Computed values

PBEsol ΔSCF on r²SCAN+rVV10 geometries gives a surface Ge atom (bonded to 3 Ge, and to S of the adsorbate; 0.7 Å below the adsorbate-free surface's top heavy atom) beside reacted SF4 (split into F2S (on Ge) and 2 × F (on Ge)) on clean Ge(100)-p(2×2) with buckled dimers (areal coverage of 0.78 per square nanometer) (remark: its lab check passed, but had no case like this; a 3p hole stands in for the 3d one; other products may be lower) an EB(Ge 3d5/2) (adsorbate-free surface E_vac = 0, calibrated to one experimental line) of 34.39 eV and a Ge 3d5/2 BE shift from the substrate signal of 0.56 eV.